1. SbGaSe2Te in R3m: PET-MAD-S 1.6 (machine-learned potential) (remark: doubtful: it includes the strain energy of another functional's geometry) E_form -0.32 eV atom⁻¹
2. TaMoSTe₃ in #156: PBE (remark: doubtful: it includes the strain energy of another functional's geometry) E_form -0.39 eV atom⁻¹